First-principles data

| formula | symmetry | case | functional | EA (semi-local DFT) [eV] | ionization energy (IE) calculated with a semilocal XC functional [eV] |
|---|---|---|---|---|---|
| Al2Te3 | Cc | (10-1) face | r2SCAN+rVV10 | 3.76 | 5.47 |